Within binary-encounter-Bethe (BEB) theory on Hartree-Fock orbitals with an ωB97M-V threshold, gaseous AlMe2(CF3) (name: dimethyl(trifluoromethyl)aluminium) (remark: this method missed its lab check) is found to have a maximum total electron ionization cross section σ_max of 12.5 Å².
Within binary-encounter-Bethe (BEB) theory on Hartree-Fock orbitals with an ωB97M-V threshold, gaseous Ge(OH)(acac) (name: (acetylacetonato)(hydroxo)germanium) (remark: this method missed its lab check) is found to have a maximum total electron ionization cross section σ_max of 18.2 Å².
gaseous LiCp (name: (cyclopentadienyl)lithium) was studied in binary-encounter-Bethe (BEB) theory on Hartree-Fock orbitals with an ωB97M-V threshold (remark: this method missed its lab check), where its maximum total electron ionization cross section σ_max equals 13.2 Å².
Within binary-encounter-Bethe (BEB) theory on Hartree-Fock orbitals with an ωB97M-V threshold, gaseous ZnEt2(NHMe2) (name: (dimethylamine)diethylzinc) (remark: this method missed its lab check) is found to have a maximum total electron ionization cross section σ_max of 22.4 Å².
gaseous OsO (name: osmium monoxide) was studied in binary-encounter-Bethe (BEB) theory on G0W0 levels//ωB97X-D3(BJ) (remark: not checked against measurements; a ground state's spin is unsure; spin-contaminated; lacks the spin-orbit correction), where its maximum total electron ionization cross section σ_max equals 8.25 Å² and its energy of the electron-impact ionisation cross-section maximum equals 71 eV.
Within binary-encounter-Bethe (BEB) theory on Hartree-Fock orbitals with an ωB97M-V threshold, gaseous AlMe2(OH2) (name: aquadimethylaluminium) (remark: this method missed its lab check) is found to have a maximum total electron ionization cross section σ_max of 12.4 Å².
gaseous SnH2(AsH3) (name: (arsine)dihydridotin) was studied in binary-encounter-Bethe (BEB) theory on Hartree-Fock orbitals with an ωB97M-V threshold (remark: this method missed its lab check), where its maximum total electron ionization cross section σ_max equals 10.9 Å².
gaseous GeF2(NH2) (name: amidodifluorogermanium) was studied in binary-encounter-Bethe (BEB) theory on Hartree-Fock orbitals with an ωB97M-V threshold (remark: this method missed its lab check), where its maximum total electron ionization cross section σ_max equals 6.82 Å².
gaseous Zr(OEt)4 (name: tetraethoxozirconium) was studied in binary-encounter-Bethe (BEB) theory on G0W0 levels//ωB97X-D3(BJ) (remark: not checked against measurements), where its maximum total electron ionization cross section σ_max equals 36.0 Å² and its energy of the electron-impact ionisation cross-section maximum equals 78 eV.
gaseous Sn(OAc)2 (name: bis(acetato)tin) was studied in binary-encounter-Bethe (BEB) theory on Hartree-Fock orbitals with an ωB97M-V threshold (remark: this method missed its lab check), where its maximum total electron ionization cross section σ_max equals 16.7 Å².
Within binary-encounter-Bethe (BEB) theory on G0W0 levels//ωB97X-D3(BJ), gaseous SnMe3(O2CH) (name: (formato)trimethyltin) (remark: this method missed its lab check) is found to have a maximum total electron ionization cross section σ_max of 18.6 Å².
gaseous TaH3 (name: tantalum trihydride) was studied in binary-encounter-Bethe (BEB) theory on G0W0 levels//ωB97X-D3(BJ) (remark: not checked against measurements), where its maximum total electron ionization cross section σ_max equals 7.70 Å² and its energy of the electron-impact ionisation cross-section maximum equals 57 eV.